Computed values

We ran r2SCAN+rVV10 on monoclinic Cl5 Li1 Pu1 (No. 15) and found that its N$_V$ (300 K) is 2.1e+20 cm⁻³, its separation of the two highest valence bands in the VBM spin channel is 0.00 eV and its energy separation between the spin-up and spin-down valence-band maxima is 0.65 eV.

We ran r2SCAN+rVV10 on HfVTe4 (P2/m) and found that its NN V–Te separation is 2.75 Å and its NN Hf–Te separation is 2.85 Å.

We ran r2SCAN meta-GGA on Au2PtIn (I-4m2) and found that its average volume per atom is 17.5 A^3/atom.

When Na2MgNiF6 (P21/c) is calculated with r2SCAN+U, the principal EFG component V$_{zz}$ at the Na site is -0.61 ×10²¹ V/m², the asymmetry parameter η of the Na EFG tensor is 0.31, the Na quadrupolar coupling magnitude is 1.53 MHz, the highest zero-field quadrupole resonance frequency of the Na nuclei is 0.777 MHz, the principal EFG component V$_{zz}$ at the Mg site is -0.127 ×10²¹ V/m² and the asymmetry parameter η of the Mg EFG tensor is 0.87.

When triclinic C$_3$H$_{15}$Mo$_3$N$_3$S$_4$ (No. 2) is calculated with r2SCAN+rVV10, the conduction-band effective mass at 12° from the a axis is 8.4 m_e, the electron effective mass at 18° from [111] is 12 m_e and the electron effective mass at 9° from [01−1] is 18 m_e.

When orthorhombic Au6 Sc5 Ti1 (No. 71) is calculated with r2SCAN meta-GGA, the average QTAIM atomic volume of Sc is 10.8 Å^3, the average QTAIM atomic volume of Ti is 13.6 Å^3 and the average QTAIM atomic volume of Au is 26.9 Å^3.

We ran r2SCAN meta-GGA on monoclinic Ba2 In1 Ir2 (No. 15) and found that its In quadrupolar coupling magnitude is 253 MHz and its highest zero-field quadrupole resonance frequency of the In nuclei is 40.9 MHz.

When triclinic Au1 O6 V2 (No. 2) is calculated with r2SCAN+U shifted to the HSE06 gap, the index of refraction at 589 nm along a principal axis tilted 31° from b is 2.02, the refractive index at 589 nm for light polarized at 28° to a is 2.25 and the 589 nm refractive index for polarization 43° off the c-axis is 3.14.

When monoclinic Nb1 Si4 W1 (No. 12) is calculated with r2SCAN meta-GGA, the ρλ along the worst axis is 27.8 ×10⁻¹⁶ Ω m².

When CsCl-type YPd is calculated with r2SCAN meta-GGA, the NN Y–Pd separation is 3.03 Å.

We ran r2SCAN meta-GGA on Sr4HfO6 (R-3c) and found that its shear modulus G is 51.9 GPa, its Young's modulus (Y) is 132 GPa, its Poisson's ratio ν is 0.27, its ρ is 6.02 g/cm^3, its bulk modulus is 95.2 GPa and its universal elastic anisotropy index is 0.48.

When monoclinic Ba2 O2 Ru1 Se2 (No. 12) is calculated with r2SCAN meta-GGA, the m*$_{DOS}$ (electrons) is 3.2 m_e, the 300 K effective density of conduction-band states N$_C$ is 1.5e+20 cm⁻³, the ΔE to next CB (same spin) is 0.26 eV, the m$_h$* is 1.9 m_e, the valence-band density-of-states effective mass is 5.5 m_e and the N$_V$ (300 K) is 3.2e+20 cm⁻³.

We ran r2SCAN meta-GGA on trigonal Al2 Ge2 In1 (No. 164) and found that its real part of the dielectric function at 633 nm is 17 and its dielectric loss factor ε″ at 633 nm wavelength is 40.

When tetragonal Mg4 Pd5 Zr1 (No. 123) is calculated with r2SCAN meta-GGA, the average QTAIM atomic volume of Mg is 5.5 Å^3, the average QTAIM atomic volume of Zr is 14.5 Å^3 and the average QTAIM atomic volume of Pd is 25.1 Å^3.

When tetragonal Ag1 Ga6 Sr1 (No. 123) is calculated with r2SCAN meta-GGA, the Ga–Ga nearest-neighbor distance is 2.49 Å, the NN Ag–Ga separation is 2.65 Å and the NN Sr–Ga separation is 3.43 Å.

We ran r2SCAN meta-GGA on Sr6AgZn (I4/mmm) and found that its elastic modulus c$_{11}$ is 28.0 GPa, its elastic modulus c$_{12}$ is 14.7 GPa, its elastic modulus c$_{13}$ is 10.4 GPa, its elastic modulus c$_{33}$ is 31.3 GPa, its elastic modulus c$_{44}$ is 11.2 GPa and its elastic modulus c$_{66}$ is 16.9 GPa.

We ran r2SCAN meta-GGA on rhombohedral In1 Mg3 Ni8 (No. 160) and found that its magnetization M is 0.19 μ_B/atom.

When C12H16Cl5N2Sb (P-1) is calculated with r2SCAN+rVV10, the ΔE$_{hull}$ is 126 meV atom⁻¹, the cohesive energy (E$_{coh}$) is 4.44 eV atom⁻¹, the ρ is 1.88 g/cm^3 and the ΔH$_f$ (incl. SOC) is -0.302 eV atom⁻¹.

We ran r2SCAN meta-GGA on VCrIrAl (F-43m) and found that its per-atom electron population of the occupied Al(3p) states is 2.5 and its Al 3p-band center vs. E$_F$ (occupied states) is -4.09 eV.

We ran r2SCAN+U on monoclinic Cu2 Mg1 O8 V2 (No. 14) and found that its largest sphere-integrated spin magnetic moment is 0.71 Bohr magnetons, its avg. spin splitting (VBM − 1 eV to VBM) is 0.018 eV, its avg. spin splitting (CBM to CBM + 1 eV) is 0.007 eV and its altermagnetic stabilisation energy, min E$_{other}$ − min E$_{AM}$ is -0.1 meV per magnetic atom.

We ran r2SCAN meta-GGA on tetragonal Gd1 O8 V2 Y1 (No. 119) and found that its effective mass of conduction electrons within the a–b plane is 1.3 m_e and its conduction-band effective mass along c is 0.99 m_e.

When monoclinic Cu2 Si1 Sr2 (No. 15) is calculated with r2SCAN meta-GGA, the Cu quadrupolar coupling magnitude is 44.6 MHz, the highest zero-field quadrupole resonance frequency of the Cu nuclei is 22.4 MHz, the principal EFG component V$_{zz}$ at the Si site is -0.54 ×10²¹ V/m² and the asymmetry parameter η of the Si EFG tensor is 0.34.

We ran r2SCAN+U on monoclinic Cs1 Fe1 O6 Ti2 (No. 15) and found that its separation of the two highest valence bands in the VBM spin channel is 0.00 eV.

When tetragonal ordered Zr$_2$Ga$_{2.5}$Al$_{0.5}$ (No. 83) is calculated with r2SCAN meta-GGA, the elastic modulus c$_{16}$ is -6.6 GPa.